compound, symmetry, system, functional, result
K5AgP2, P63/mmc, -, r²SCAN, volume 33 Å³ per atom
VRu3, C2/m, "(001) surface, sites: 2", "RPA, on RPBE's structures", adsorption energy of CO in the RPA -1.21 eV
HgZn4Ga16Ge3As24, #3, -, r²SCAN, volume 23 Å³ per atom
Li2Mg6NiCu6Sn7, #146, -, r²SCAN, net moment 0.0 μB per atom